Simulation summary

Crystal	Case	Method	Remark	Formation energy at the electrode Fermi level, referenced to hcp Mg and hcp Hf [eV]
Mg on Hf's site in a stack of amorphous HfO2 between TiN(001) electrodes	2.4 Å from the electrode's outer plane at interface 1, at a site bonded to 1 N + 5 O, 8.6×10¹³ per cm²	DFT-r2SCAN	one site in one model; not checked against measurements	0.60